Computed values

Within B2GP-PLYP-D3(BJ)//ωB97X-D3(BJ), the gas-phase dissociative electron attachment e⁻ + La(iPrCp) → La + iPrCp⁻ (remark: not checked against measurements; a ground state's spin is unsure; spin-contaminated; an atom's spin-orbit lowering may be too small) is found to have a thermodynamic energy threshold E_thr at 0 K of 2.48 eV.
Within r²SCAN+rVV10, wurtzite Al0.67Sc0.33N with Zn on 4.17% of the cation sites and O on 4.17% of the anion sites (stress-free, one quasi-random Al30Sc16Zn2N46O2 cell) is found to have a Q_Bader(Al), mean of 2.49 e, a Q_Bader(Sc), mean of 1.89 e, a Q_Bader(Zn), mean of 1.08 e, a Q_Bader(N), mean of -2.27 e and a Q_Bader(O), mean of -1.45 e.
Within HISS, a Ga dangling bond with two As and one O back-bond near the Al2O3/cation-terminated In0.5Ga0.5As(001) interface (0.4 Å into the In0.5Ga0.5As from interface 1, the upper cation-terminated (001) face of In0.5Ga0.5As against Al2O3) (remark: one site in one model; one charge is only metastable; the same calculation in HSE06 failed its lab check on Si and SiC) is found to have a (+1/0) charge transition level above the VBM of In0.5Ga0.5As of 1.01 eV and a (0/-1) charge transition level above the VBM of In0.5Ga0.5As of 1.18 eV.
Within harmonic transition-state theory on RPBE//rev-vdW-DF2, the reaction Rh(cod)* + O* → Rh(cyclo[CCH2CH2CHCHCH2CH2CH])* + OH* on Rh(211) (cod: 1,5-cyclooctadiene) is found to have a common logarithm of the rate constant of the forward reaction in s⁻¹ per site, at 200 °C and unit coverages of -0.8, a common logarithm of the rate constant of the forward reaction in s⁻¹ per site, at 300 °C and unit coverages of 1.6, a common logarithm of the rate constant of the forward reaction in s⁻¹ per site, at 400 °C and unit coverages of 3.2 and a log10 of the reverse rate constant in s⁻¹ at 300 °C, per site at unit coverages of -0.7.
Within r²SCAN+rVV10, a shorted capacitor of polar (Pca21) Hf0.5Zr0.5O2 (001) between Ni(110) electrodes (8 cation planes thick, ordered alloy, fcc Ni strained to fit the film, abrupt single-domain model, polarization counted from cubic fluorite, at the interface that the polarization points toward) (remark: not checked against measurements; the film reconstructed here) is found to have an interfacial separation (outermost film cations to first electrode plane) of 2.19 Å, a buckling of the interfacial electrode plane of 0.19 Å, an areal charge density σ of the nearer electrode half from Bader analysis of -1.50 e/nm², a mean magnetic moment in the electrode's first plane of 0.60 μB, an average net Bader charge of the outermost O in the film of -1.27 e and a maximum vertical offset Δz of the film's O from its outermost cations (positive toward the electrode) of 0.61 Å.
Within r²SCAN on HSE06 geometries, the complex formed by O-site C and Si-site B in quartz (silica) (space group P3221) (charge -1, spin 1, about C1 symmetry, nucleus: O with 1 B at 1.47 Å and 1 Si at 1.58 Å, 2.53 Å from the atom with the most spin) (remark: in a test radical the isotropic part was over 25% off the all-electron value) is found to have an isotropic part of the ¹⁷O hyperfine tensor of -2.36 MHz and an axial component of the ¹⁷O hyperfine tensor, (A∥ − A_iso)/2 of -2.27 MHz.
Within rev-vdW-DF2, Hf/1H-NbS2 monolayer with one upper-face S monovacancy (one Hf atom, no substrate) (at the transition state for passing through) is found to have an energy required to deform the sheet of 5.29 eV.
Within r2SCAN, B2 RuAl (space group Pm-3m) (r2SCAN structure) is found to have a G/A (ballistic) across (001) of 1.27 ×10¹⁵ S/m², a G/A (ballistic) across (110) of 1.36 ×10¹⁵ S/m² and a G/A (ballistic) across (111) of 1.39 ×10¹⁵ S/m².
an N dangling bond (backed by two Si and one Ga) near the interface of Si3N4 on the polar faces of GaN (1.3 Å into the amorphous Si3N4 from interface 1, the Ga face, (0001), of GaN against Si3N4, total charge 0, reaction: N-H + H′2 → N-H′ + HH′) was studied in HISS (remark: one path at one site in one model; an end point may not be fully relaxed; more than one step, with one saddle converged; not checked against measurements), where its ΔE‡ (forward) equals 1.28 eV.
the reaction CHCHCH* → CHCHC* + H* on Hf/N-terminated HfN(100) was studied in harmonic transition-state theory on RPBE//rev-vdW-DF2 (remark: the program warned about an electronic state; a much lower path may exist), where its log10(k_f/s⁻¹) at 200 °C equals -5.2, its log10(k_f/s⁻¹) at 300 °C equals -2.0, its log10(k_f/s⁻¹) at 400 °C equals 0.2 and its log10 of the reverse rate constant in s⁻¹ at 300 °C, per site at unit coverages equals 3.0.
Within LDA, ZrO2:Al,Nb (12.5 and 12.5 cat%, respectively) in the monoclinic P21/c phase (stress-free, one quasi-random Zr24Al4Nb4O64 cell) (remark: not checked against measurements) is found to have an average high-frequency dielectric constant ε_∞ of 5.35.
Within HSE06, an O vacancy (charge +1; the missing O was bonded to 3 In and 1 Zn; nearest metals In at 2.0 Å, Zn at 2.1 Å, In at 2.2 Å, In at 2.6 Å and Zn at 3.6 Å) in amorphous In-Ga-Zn oxide (In:Ga:Zn = 2:1:2) (remark: not checked against measurements; a learned potential made the glass) is found to have an energy of charge state q minus the mean energy of states q−1 and q+1 (q is never stable when positive) of 0.99 eV.